Crystal, System, Theory, Remark, "a_iso (33S, atom with the most spin, q = +1) [MHz]"
"near-interface C dangling bond (Si3 backbonds) + SH, SiO₂ on polar 4H-SiC", "1.0 Å inside 4H-SiC from interface 2, SiO₂/4H-SiC on the (0001̄) C face", hybrid DFT (HSE06), one site in one model; its depth differs with its charge; this method missed its lab check, 24.9